Calculated properties

compound  symmetry  functional  result
AcAl2AmO6  P4_2/ncm  r2SCAN meta-GGA  field gradient Vzz (Ac) 10.2 ×10²¹ V/m²; field gradient's asymmetry (Ac) 0.34
C15H9NO4  P-1  r²SCAN+rVV10  mean Bader basin volume (C) 10.0 Å³; mean Bader basin volume (H) 6.1 Å³; mean Bader basin volume (O) 16.1 Å³; mean Bader basin volume (N) 7.6 Å³
Ti2VCo3  P4/mmm  r2SCAN meta-GGA  interband ε2 (0.5 eV) 48; interband ε2 (0.75 eV) 24; interband ε2 (1 eV) 16; interband ε2 (1.25 eV) 17; interband ε2 (1.5 eV) 20; interband ε2 (2 eV) 21
RaAmO3  R-3c  r2SCAN meta-GGA  field gradient Vzz (Ra) 4.91 ×10²¹ V/m²; field gradient's asymmetry (Ra) 0.24; field gradient Vzz (O) 2.73 ×10²¹ V/m²; field gradient's asymmetry (O) 0.12; quadrupole coupling size (O) 1.69 MHz; highest NQR line (O) 0.505 MHz
FeTaTe2  P21/c  r²SCAN+rVV10  bulk modulus 39 GPa
LaScTaIr2  I-4m2  r2SCAN meta-GGA  electrons per atom (filled shells, La 5d) 2.1; band centre from the Fermi level (filled shells, La 5d) -2.31 eV; electrons per atom (filled shells, La 4f) 0.2; band centre from the Fermi level (filled shells, La 4f) -1.96 eV; electrons per atom (filled shells, Sc 3d) 1.9; band centre from the Fermi level (filled shells, Sc 3d) -2.33 eV
Sc4MgRhIr2  R-3m  r2SCAN meta-GGA  states at the Fermi level per eV per atom of its element (Sc 3d) 0.28; states at the Fermi level per eV per atom of its element (Rh 4d) 0.087; states at the Fermi level per eV per atom of its element (Ir 5d) 0.10
calcium nitride bromide (Ca2NBr)  R-3m  r²SCAN + SOC  valence spin splitting 0.00 meV; valence spin splitting coefficient α 0.00 eV Å; conduction spin splitting 0.00 meV; conduction spin splitting coefficient α 0.00 eV Å